Simulation summary

rev-vdW-DF2//r²SCAN+rVV10 gives MgCp2 adsorbed on hydroxylated α-Al2O3(0001), with 15.3 bridging OH per nm² (molecularly adsorbed at 0.73 per nm²) (remark: not checked against measurements; partly dissociated, with a bond stretched by over 18%) an adsorption energy (negative if bound) of -1.12 eV.

RPBE-D3//r²SCAN+rVV10 gives hydroxylated monoclinic HfO2(001) (7.6 bridging OH per nm²) with adsorbed TaCl5 (molecularly adsorbed at 0.95 per nm²) (remark: not checked against measurements) an adsorption energy (negative if bound) of -1.56 eV.

RPBE//rev-vdW-DF2 gives OCHCHCO adsorbed on the Rh (100) facet (remark: the same calculation in rev-vdW-DF2 missed its lab check) an adsorption energy E_ads (negative = bound) of -1.30 eV and a formation energy relative to H2O(g), CH4(g) and H2(g) of 4.93 eV.

HSE06-D3//r²SCAN+rVV10 predicts that trisilylamine adsorbed on Ge(100)-(2×1), with one OH and one H on each dimer, and every OH on the same side of the row (molecularly adsorbed at 0.78 per nm²) (remark: not checked against measurements; at best metastable, as a reacted form is lower in r2SCAN+rVV10) has an adsorption energy (negative if bound) of -0.75 eV.

HSE06-D3//r²SCAN+rVV10 gives SiMe4 adsorbed on chlorinated rutile TiO2(110), with 2.6 terminal Cl and 2.6 bridging Cl per nm² (molecularly adsorbed at 0.87 per nm²) (remark: not checked against measurements; depends on the slab's thickness; at best metastable, as a reacted form is lower in r2SCAN+rVV10) an adsorption energy (negative if bound) of -0.81 eV.

optB88-vdW//rev-vdW-DF2 gives Ru(CH2CHCHCH2)(PhEt) adsorbed on Ru(0001) precovered with 7.5 CO per nm² (1.59 nm² cell, PhEt: ethylbenzene) (remark: the same calculation in rev-vdW-DF2 missed its lab check on clean surfaces; an adsorbate's ring lies on the surface, and has nearly left its metal; an adsorbed state may be short-lived) an adsorption energy E_ads (negative = bound) of -1.91 eV.

optB88-vdW//rev-vdW-DF2 predicts that Mo(PhMe)2 adsorbed on Mo(110) precovered with 9.1 H per nm² (cell cross-section 1.75 nm^2) (remark: the same calculation in rev-vdW-DF2 missed its lab check on clean surfaces) has an adsorption energy E_ads (negative = bound) of -1.63 eV and a change in adsorbate binding energy from the clean surface (positive = weakened, negative = strengthened) of 0.31 eV.

RPBE//rev-vdW-DF2 predicts that SiH2I2 adsorbed on Ru/Si-terminated CsCl-type RuSi(110) precovered with 2.1 tmm per nm² (0.97 nm² cell, tmm: trimethylenemethane) (remark: the same calculation in rev-vdW-DF2 missed its lab check on clean surfaces; the surface itself rearranges; the layer rearranges into a higher form than its reference, and a lower one may exist; it may split as it lands) has an adsorption energy E_ads (negative = bound) of 0.21 eV and a change in adsorbate binding energy from the clean surface (positive = weakened, negative = strengthened) of 1.01 eV.